Simulation summary

an isolated slab with 6 metal-atom layers built from bulk P21/c HfO2 in the (-111) orientation (calcium doping in the second cation plane, 1 Ca in place of Hf plus 1 O vacancy per 44 Å², bare surfaces) was studied in PBEsol on r²SCAN+rVV10 geometries (remark: not checked against measurements; includes a move of the O vacancy to the surface), where its solution energy per Ca from rock-salt (B1) CaO, precipitating monoclinic HfO2 equals 0.612 eV per Ca and its ΔE_vac(doped) − ΔE_vac(undoped) with ΔE_vac taken as dopant-side face minus far face equals -0.69 eV.
Within r²SCAN, boron trapped by the molybdenum vacancy in Mo3Al [#223] (B coordinated by 11 Mo and 1 Al, one Al displaced from its site onto the Mo sublattice, vacancy formation energy included, B from B2H6 with H2 as by-product, removed Mo referenced to elemental Mo) (remark: not checked against measurements) is found to have a dissolution energy neglecting zero-point vibrations of 2.73 eV and a solution energy E_sol including zero-point energy of 2.33 eV.